[r2SCAN+rVV10 with HSE06 band edges] TaC(100)–antimonene monolayer interface (remark: this method failed a lab check: a barrier's change between two contacts, against spectra): n-type SBH = 0.528 eV, p-type SBH = 0.942 eV
[r2SCAN+rVV10 with HSE06 band edges] VS2–WS2 monolayer interface (remark: this method failed a lab check: a barrier's change between two contacts, against spectra): n-type SBH = 1.61 eV, p-type SBH = 0.459 eV
[r2SCAN+rVV10 with HSE06 band edges] Fm-3m Co2MnGe(110) on Pm-3m SrTiO3(110) (remark: this method failed a lab check: a barrier's change between two metals on one substrate): n-type SBH = 0.191 eV, p-type SBH = 3.14 eV
[r2SCAN+rVV10 with HSE06 band edges] film of Ag2F(01-11) [P-3m1] on NaCl(100) [Fm-3m] (remark: this method failed a lab check: a barrier's change between two metals on one substrate): n-type SBH = 3.17 eV, p-type SBH = 3.51 eV
[r2SCAN+rVV10 with HSE06 band edges] film of PdCoO2(0001) [R-3m] on K2Te(110) [Fm-3m], lattice match 3 (remark: this method failed a lab check: a barrier's change between two metals on one substrate): n-type SBH = 1.99 eV, p-type SBH = 0.796 eV
[r2SCAN+rVV10 with HSE06 band edges] film of Co2MnSi(110) [Fm-3m] on CaZrO3(100) [Pnma] (remark: this method failed a lab check: a barrier's change between two metals on one substrate): n-type SBH = 1.79 eV, p-type SBH = 3.85 eV
[r2SCAN with HSE06 band edges] TiSi2 on Ga2AsSb(110) (remark: this method failed a lab check: a barrier's change between two contacts on one III–V crystal; this method failed a lab check: a barrier's change between two nitrides or other such compounds on Si or Ge): n-type SBH = 0.101 eV, p-type SBH = 0.311 eV
[r2SCAN+rVV10 with HSE06 band edges] Ta(110)/orthorhombic perovskite-structured CaTiO3(100): n-type SBH = 0.0157 eV
[r2SCAN with HSE06 band edges] Os on Ga2AsSb(001) (remark: this method failed a lab check: a barrier's change between two contacts on one III–V crystal; this method failed a lab check: a barrier's change between two nitrides or other such compounds on Si or Ge): n-type SBH = 0.0414 eV, p-type SBH = 0.370 eV
[r2SCAN+rVV10 with HSE06 band edges] film of VTc(110) [Pm-3m] on ZnGa2O4(110) [Fd-3m] (remark: this method failed a lab check: a barrier's change between two metals on one substrate): n-type SBH = 1.13 eV, p-type SBH = 3.29 eV
[r2SCAN+rVV10 with HSE06 band edges] Cmcm HfGe2(010) on F-43m BN(110) (remark: this method failed a lab check: a barrier's change between two metals on one substrate): n-type SBH = 2.58 eV, p-type SBH = 3.21 eV
[r2SCAN+rVV10 with HSE06 band edges] P4/mmm MnIr(112) on F-43m ZnS(110) (remark: this method failed a lab check: a barrier's change between two metals on one substrate): n-type SBH = 1.63 eV, p-type SBH = 1.78 eV
[r2SCAN+rVV10 with HSE06 band edges] W(110)/rhombohedral trifluoride-structured AlF3(11−20): n-type SBH = 3.05 eV
[r2SCAN+rVV10 with HSE06 band edges] film of TiC(100) [Fm-3m] on Cu2ZnSiTe4(001) [I-42m] (remark: this method failed a lab check: a barrier's change between two metals on one substrate): n-type SBH = 0.658 eV, p-type SBH = 0.220 eV
[r2SCAN with HSE06 band edges] Eu on InAs(110) (remark: this method failed a lab check: a barrier's change between two contacts on one III–V crystal; this method failed a lab check: a barrier's change between two nitrides or other such compounds on Si or Ge): n-type SBH = -0.447 eV, p-type SBH = 0.696 eV
[r2SCAN+rVV10 with HSE06 band edges] film of Rh(110) [Fm-3m] on SiGe(110) [F-43m] (remark: this method failed a lab check: a barrier's change between two metals on one substrate): n-type SBH = 0.735 eV, p-type SBH = 0.273 eV
[r2SCAN+rVV10 with HSE06 band edges] film of MoTe2(001) [P2_1/m] on HfO2(11-1) [P2_1/c] (remark: this method failed a lab check: a barrier's change between two metals on one substrate): n-type SBH = 2.86 eV, p-type SBH = 2.81 eV
[r2SCAN with HSE06 band edges] Zn on In2AsP(001) (remark: this method failed a lab check: a barrier's change between two contacts on one III–V crystal; this method failed a lab check: a barrier's change between two nitrides or other such compounds on Si or Ge): n-type SBH = -0.0457 eV, p-type SBH = 0.796 eV
[r2SCAN+rVV10 with HSE06 band edges] P-6m2 NbN(10-10) on Fm-3m Na2Te(110) (remark: this method failed a lab check: a barrier's change between two metals on one substrate): n-type SBH = 1.09 eV, p-type SBH = 1.63 eV
[r2SCAN+rVV10 with HSE06 band edges] Fm-3m Cu(110) on F-43m GaSb(110) (remark: this method failed a lab check: a barrier's change between two metals on one substrate): n-type SBH = 0.375 eV, p-type SBH = 0.240 eV; vs experimental value: Cu on GaSb: Schottky barrier for electrons = 0.47 eV (300 K, n-type, highest reported value)
[r2SCAN+rVV10 with HSE06 band edges] Pm-3m FeNi3(100) on Fm-3m KI(100) (remark: this method failed a lab check: a barrier's change between two metals on one substrate): n-type SBH = 1.26 eV, p-type SBH = 3.45 eV
[r2SCAN+rVV10 with HSE06 band edges] Pm-3m ScRh3(100) on F-43m ZnS(100), fit 2 (remark: this method failed a lab check: a barrier's change between two metals on one substrate): n-type SBH = 1.80 eV, p-type SBH = 1.61 eV
[r2SCAN+rVV10 with HSE06 band edges] Cmcm CrB(111) on Pmc21 AlGaN2(110) [wurtzite (10-10)], fit 2 (remark: this method failed a lab check: a barrier's change between two metals on one substrate): n-type SBH = 1.61 eV, p-type SBH = 2.78 eV
[r2SCAN+rVV10 with HSE06 band edges] Ta(110)/olivine-structured BeAl2O4(100): n-type SBH = 4.19 eV